{"compound": "bare Pd(111) slab", "system": "O atom (in C5MoO5; bonded to C; O-C 1.16 Å; one of 3 alike) of reacted Mo(CO)6 (split into C5MoO5 (on Pd) and CO (on Pd)), θ = 0.95 nm⁻²", "method": "RPBE ΔSCF on r²SCAN+rVV10 geometries", "remark": "its lab check passed, but had no case like this; other products may be lower", "EB(O 1s) (EF = 0, calibrated to one experimental line) [eV]": 531.25}
{"compound": "wurtzite AlN", "space_group": "P63mc", "system": "Ga on Al's site next to a vacancy of Al, charge 0, spin 3/2, about Cs symmetry, nucleus: Al with 4 N at 1.86 to 1.89 Å, 3.76 Å from the atom with the most spin, mean of 2 alike", "method": "r²SCAN on HSE06 geometries", "²⁷Al CQ [MHz]": -2.57, "N↑ − N↓ in the atom's Voronoi cell [electrons]": -0.001}
{"compound": "(101) face of α-cristobalite (SiO2) bearing 4.9 single silanols (≡Si–OH) per square nanometre", "system": "reaction O-Al(iBu)2* → O-AlH(iBu)* + Me2C=CH2 (β-hydride elimination; following O-H* + Al(iBu)3 → O-Al(iBu)2* + isobutane; the grafted Al is bonded to one O and one OH of the surface), periodic cell with a 1.63 nm² cross section", "method": "transition-state theory on rev-vdW-DF2//r²SCAN+rVV10", "remark": "not checked against measurements; a higher saddle may lie on the way; the products lie above the transition state", "common logarithm of the barrier-crossing rate coefficient in s⁻¹ at 100 °C": -6.7, "common logarithm of the barrier-crossing rate coefficient in s⁻¹ at 200 °C": -2.4, "common logarithm of the barrier-crossing rate coefficient in s⁻¹ at 300 °C": 0.4, "common logarithm of the barrier-crossing rate coefficient in s⁻¹ at 400 °C": 2.4}
{"compound": "A-La2O3", "system": "pair made of an O vacancy and an Y atom occupying a La lattice site, charge +1, spin 1/2, on the O site with 6 La at a mean 2.73 Å, about Cs symmetry, nucleus: La with 6 O at 2.30 to 2.70 Å, 4.11 Å from the atom with the most spin", "method": "HSE06 hybrid DFT", "remark": "the isotropic part lacks core polarization", "¹³⁹La isotropic hyperfine coupling constant [MHz]": 123, "anisotropic HF constant b of ¹³⁹La (defined by A∥ = a + 2b) [MHz]": 20.9}
{"compound": "the reaction CH2CHC* → CHCHC* + H* on Pt(111)", "method": "RPBE//rev-vdW-DF2", "reaction barrier measured from the adsorbed reactant [eV]": 1.21}
{"compound": "short-circuited TiN(111)/Al0.67Sc0.33N(0001)/TiN(111) capacitor with a wurtzite film and Ti-terminated electrodes", "system": "8 cation planes thick, ordered alloy with zigzag chains of the rarer cation, rock-salt TiN strained to fit the film, abrupt single-domain model, with 1/3 N removed and 1/3 O added for each outermost cation at its top interface, polarized toward the top interface", "method": "r²SCAN+rVV10", "remark": "not checked against measurements; the electrode is strained by up to 5.6%", "change in conduction band offset at the top electrode relative to the stoichiometric interface [eV]": -0.99}
{"compound": "RhF6(ads) on Zn-precovered Rh(111) with an Zn areal density of 15.9 × 10^14 cm⁻²", "system": "simulation cell of 1.01 nm² in the surface plane", "method": "r²SCAN+rVV10//rev-vdW-DF2", "remark": "the same calculation in rev-vdW-DF2 missed its lab check on clean surfaces; it may split as it lands; the energy of spin polarization is rev-vdW-DF2's; the slab's lower magnetic state isn't used; it binds differently on the clean surface", "E_ads − E_ads(clean surface), positive if weaker [eV]": -1.47}
{"compound": "zinc blende Al0.75Sc0.25N co-doped with 4.17% Zn and 4.17% Hf on the cation sites", "system": "relaxed lattice parameters and positions (zero stress), one Al32Sc12Hf2Zn2N48 SQS, no configurational averaging", "method": "DFT-LDA", "remark": "not checked against measurements", "a lattice parameter [Å]": 4.487}
{"compound": "initial complex of SnCl2 with SiH(CH3)3 on the gas-phase ligand-exchange pathway to SnHCl + SiCl(CH3)3", "system": "multiplicity = 1", "method": "ωB97X-D3(BJ)", "entropy difference ΔS vs. free reactants (298 K, 1 bar) [J/(mol K)]": -145.8, "Hirshfeld fragment charge (first reactant) [e]": -0.10}
{"compound": "aqueous-phase oxidation of Si(GeH3)(OH)2-GeH3 (a model cluster for SiGe) with H2O2 at the Si-Ge bond", "system": "no supplementary explicit waters, 1 mol·L⁻¹ etchant, one-step oxidation pathway", "method": "ωB97M-V/SMD//B3LYP-D4", "remark": "this method missed its lab check", "G_rel of the reactant complex (RC) at 25 °C, with the infinitely separated reactants set to zero [kJ/mol]": 25.2, "Gibbs free energy of activation from the separated reactants, Si–O and Ge–O forming, Si–Ge and O–O breaking, H transferred, T = 25 °C [kJ/mol]": 132.9, "ΔG(separated reactants → product complex) at 25 °C [kJ/mol]": -460.8}
{"compound": "rhombohedral NbLiO3", "space_group": "R3c", "system": "Ir atom occupying a Nb lattice site", "method": "DD-RSH-CAM", "minimum Ir–O interatomic distance in charge state 0 [Å]": 1.80, "Ir dopant offset from the lattice site at q = 0 [Å]": 0.15, "minimum Ir–O interatomic distance in charge state -1 [Å]": 1.94, "Ir dopant offset from the lattice site at q = -1 [Å]": 0.15, "minimum Ir–O interatomic distance in charge state -2 [Å]": 2.02, "Ir dopant offset from the lattice site at q = -2 [Å]": 0.18}
{"compound": "HfO2/Si(001) stack", "system": "O atom (bonded to 1 Si at 1.63 Å and 1 Hf at 2.08 Å with an angle of 131°; 2.0 Å from the defect's centre; 0.9 Å into the amorphous HfO2 from the interface) at a Si vacancy (charge 0; 0.4 Å into the Si from the interface) in a stack", "method": "r²SCAN ΔSCF on HSE06 geometries", "remark": "atoms' shifts narrowly missed their lab check; one small model of the interface", "XPS binding-energy shift of O 1s from the same atom's defect-free value [eV]": -1.58}
{"compound": "rhombohedral Bi2Se3", "system": "Si atom occupying a Bi lattice site, chemical potentials referenced to the elemental phases", "method": "rev-vdW-DF2 with HSE06 band edges", "remark": "not checked against measurements", "formation energy with the Fermi level at midgap [eV]": 0.68, "energetically most favorable charge state, Fermi level halfway between VBM and CBM [e]": 1}
{"compound": "Ga diffusion along the (11-21)[1-100] symmetric tilt grain boundary in hcp Ru", "method": "RPBE", "remark": "the same calculation in r2SCAN missed its lab check", "segregation energy referenced to the solute's lowest-energy site in bulk Ru (negative values favor segregation) [eV]": -0.57}
{"compound": "perovskite-type SrHfO3 in which cerium replaces 1 of the hafnium atoms in 8 formula units", "system": "P-1, relaxed at zero stress, pseudocubic axes a ≤ b ≤ c, monodomain, mechanically clamped response at 0 K", "method": "DFT-LDA", "remark": "not checked against measurements", "large-signal permittivity along a over ±1 MV/cm": 32.3, "field-induced polarization along a at 1 MV/cm [μC/cm2]": 2.77, "capacitive energy density at an a-axis electric field of 1 MV/cm [J/cm³]": 1.38}
{"compound": "ZrSSe on ZrSe2 with the S plane at the interface (S-Zr-Se upward), sliding from AbC AcB to AbC BaC stacking", "system": "stacking listed bottom to top, anions in uppercase, layers strained to a common in-plane lattice constant", "method": "r²SCAN+rVV10", "remark": "not checked against measurements", "layer–layer binding energy per unit area, AbC BaC stacked [meV Å⁻²]": 16.14, "sliding barrier per cell (AbC BaC start) [meV per unit cell]": 12.59, "sliding energy barrier per unit area, starting from AbC BaC stacking [meV Å⁻²]": 1.028, "sliding barrier per cell (AbC AcB start) [meV per unit cell]": 12.41, "maximum restoring shear stress for interlayer sliding away from AbC BaC stacking [MPa]": 235}
{"compound": "excess Rh atom in non-crystalline MgSiO3", "system": "q = -1, EF = Eg/2 above the VBM, average of the lowest-energy sites of all cells", "method": "r²SCAN+rVV10 on r²SCAN geometries", "remark": "not checked against measurements; a learned potential made the glass", "solution energy referenced to bulk Rh [eV]": 3.74, "E_sol vs. isolated Rh atom [eV]": -2.05}
{"compound": "O vacancy decorated with two H atoms in amorphous InGaZnO4 quenched at 3 K/ps", "system": "averaged across sites", "method": "HSE06 + transition-state theory with r²SCAN prefactors", "remark": "a learned potential made the glass; not checked against measurements; in r2SCAN it would probably ionise first at some sites", "log10 of the rate per second for two metal-bound H converting to H2, lowest-barrier path, charge 0, at 100 °C": -3.2, "log10 of the rate per second for two metal-bound H converting to H2, lowest-barrier path, charge 0, at 250 °C": 1.5}
{"compound": "polar orthorhombic (Pca21) Hf0.75Zr0.25O2 with Ca on 6.25% of the cation sites and compensating vacancies on 3.12% of the O sites", "system": "stress-free, one quasi-random Hf23Zr7Ca2O62 cell, uniform polarization reversal with the polar and spacer layers swapping roles", "method": "r²SCAN+rVV10", "mean anion shift relative to the cation sublattice [Å]": 0.515, "effective charge per anion over the polarization reversal path [e]": -1.96}
{"compound": "amorphous TiSi2O6", "system": "reaction Si-O + NH3 → Si-NH2 + H-O of one molecule with one Si-O bond, lowest found in a search over such bonds", "method": "r²SCAN+rVV10", "remark": "this method missed its lab check on reaction energies; a learned potential made the glass; the search is unsure in glasses with a metal; includes a lasting rearrangement of the glass", "ΔE_rxn (vs. free molecule + empty glass, negative = favourable) [eV]": -0.82}
{"compound": "orthorhombic antipolar HfO2 (space group No. 61, Pbca) containing holmium on 12.5% of its cation sites and charge-balancing oxygen vacancies on 3.12% of its O sites", "system": "relaxed lattice parameters and positions (zero stress), one Hf28Ho4O62 SQS, no configurational averaging", "method": "r²SCAN+rVV10", "remark": "not checked against measurements", "energy relative to the polar orthorhombic Pca2_1 phase [meV per formula unit]": -4.8}
{"compound": "monoclinic HfO2", "space_group": "P2_1/c", "system": "pair made of a Sc atom occupying a Hf lattice site and a Lu atom occupying a Hf lattice site, most stable configuration of each charge state", "method": "r2SCAN meta-GGA", "remark": "not checked against measurements", "lowest principal elastic dipole moment at charge 0 (positive sign: defect expands the lattice) [eV]": 5.2, "P2 (q = 0), elastic dipole tensor eigenvalue with P1 ≤ P2 ≤ P3 (positive for expansion) [eV]": 9.6, "elastic dipole tensor, max. principal value (q = 0, > 0 for expansion) [eV]": 15.3}
{"compound": "In-Ga-Zn oxide (amorphous, 1:4:1 metal atomic ratio)", "system": "Ga atom (neighbours O at 1.85, 1.88 and 1.90 Å; H at 2.07 Å; nearest metal Ga at 2.92 Å; 1.83 Å from the defect) with the most spin in its sphere at an O vacancy holding one H (charge 0; as H on metal; the missing O was bonded to 2 Ga and 1 Zn; nearest metals Ga at 1.8 Å, Ga at 1.9 Å, Zn at 2.1 Å, Zn at 3.5 Å and In at 3.7 Å)", "method": "LAK on r²SCAN geometries", "remark": "a learned potential made the glass; it may ionize in a larger cell; this form is never the stable one in HSE06", "local s spin magnetization inside the PAW sphere [electrons]": 0.146, "p contribution to the atom's net spin in its projector augmented-wave (PAW) sphere [electrons]": 0.103, "atomic d spin population ρd within the PAW radius [electrons]": 0.000}
{"compound": "amorphous In-Zn oxide (In:Zn = 2:1)", "system": "O atom (bonded to 3 In and 1 Zn; 2.84 Å from the defect) at interstitial H (charge -1; as a hydroxyl; nearest metals In at 2.5 Å, Zn at 2.5 Å, In at 2.6 Å, In at 2.7 Å and In at 3.0 Å)", "method": "HSE06 on r²SCAN geometries", "remark": "such values missed their lab check; a learned potential made the glass; it may ionize in a larger cell; metals trap two of the electrons, and in HSE06 such forms are almost never as stable as charge +1", "¹⁷O QCC (C_Q) [MHz]": 4.11}
{"compound": "the aqueous oxidation of the Ge-Sn bond of GeF3-SnH3 (a cluster model of GeSn) by H2O2", "system": "3 further explicit waters, etchant at 1 mol/L, multistep oxidation", "method": "PBE0-D3(BJ)/SMD//B3LYP-D4", "remark": "this method missed its lab check; no saddle was found, so a constrained structure stands in for it", "Gibbs free energy change at 25 °C from the separated reactants to transition state 1 (Ge-O bond-forming step) [kJ/mol]": 33.7}
{"compound": "Ge(110) with a monolayer of H (one on each outermost Ge atom)", "system": "etch step (*Ge)(*GeH)2GeH + N2O(g) → (*GeH)2GeH-O-*Ge + N2(g) (N2O inserting O into the Ge-Ge back bond), periodic slab with a lateral area of 1.36 nm²", "method": "transition-state theory on HSE06-D3(BJ)//r²SCAN+rVV10", "remark": "r2SCAN+rVV10 missed its lab check on barriers", "log10 reaction rate (s⁻¹ per free site, from gas, 1 Torr, 25 °C)": -37.1, "log10 reaction rate (s⁻¹ per free site, from gas, 1 Torr, 250 °C)": -19.6, "log10 reaction rate (s⁻¹ per free site, from gas, 1 Torr, 600 °C)": -10.1, "log₁₀[k(25 °C)/s⁻¹] for reaction from the adsorbed complex": -30.0, "log₁₀[k(250 °C)/s⁻¹] for reaction from the adsorbed complex": -11.8}
{"compound": "O monovacancy close to the am-SiO2/beta-Ga2O3(-201) heterointerface", "system": "3.7 Å from interface 1 on the β-Ga2O3 side, 3-fold Ga-coordinated site", "method": "HSE06 hybrid DFT", "remark": "one site in one model; a nearby site is lower; a lower state of another sort isn't counted; not converged with the cell's size; this method missed its lab check", "effective U for charge state +1 [eV]": -0.68}
{"compound": "amorphous InGaO_x (In/Ga = 1/5)", "system": "In atom (bonded to 5 O at 2.06 to 2.21 Å), quenched, defect-free, sample ID 5", "method": "LAK on r²SCAN geometries", "remark": "such values missed their lab check, which had only other elements; a learned potential made the glass", "quadrupole coupling constant C_Q of ¹¹⁵In [MHz]": -220}
{"compound": "GaSb", "space_group": "F-43m", "system": "under a constant hydrostatic pressure of 4 GPa, in shear on (111) along [11-2], other stresses relaxed, stress and strain counted from the hydrostatic state", "method": "DFT (PBEsol)", "remark": "not checked against measurements", "ideal shear strength (ISS) taken as the first peak in true stress [GPa]": 2.73, "engineering shear strain at peak shear stress [%]": 21}
{"compound": "bare GaN(10-10)", "system": "surface Ga atom (bonded to 4 N, and to Ga of the adsorbate; 1.1 Å below the adsorbate-free surface's top heavy atom) beside reacted GaMe3 (split into CH3Ga (on Ga and N) and 2 × CH3 (on Ga)), coverage 1.01 per nm²", "method": "HSE06 ΔSCF on r²SCAN+rVV10 geometries", "remark": "its lab check passed, but had no case like this; other products may be lower", "gallium 2p3/2 core-electron binding energy shift (ΔCEBE) from the same level in the substrate [eV]": 0.16}
{"compound": "heavily sodium-doped ZnSe (F-43m, 1.4×10²¹ dopant atoms/cm³ on 6.25% of the zinc sites)", "system": "periodic arrangement of neutral dopant atoms, cell size and shape as in the undoped r2SCAN bulk", "method": "r2SCAN meta-GGA", "remark": "not checked against measurements", "average relative change in lattice parameter for an unconstrained cell [%]": 0.570, "dopant lattice expansion coefficient β = (Δa/a)/N [Å3]": 4.15, "calculated lattice-strain contribution to the doping-induced band gap change [eV]": -0.073}
{"compound": "hydroxylated α-Al2O3(0001) surface with 15.3 bridging OH groups per nm²", "system": "band of the O-H stretch of hydrogen-bonded OH bonded to two Al (the higher in wavenumber of 2 such; one mode per cell) at the reacting site after the step O-SiMe3* + AlMe3 → O-AlMe2* + SiMe4 (earlier: SiMe3(NMe2) binds at O-H and loses NMe2 as HNMe2), lateral cell size 1.4 nm²", "method": "DFT (PBEsol)", "remark": "not checked against measurements; the product may have lower forms", "surface-normal component of the infrared intensity per cell [km/mol]": 88}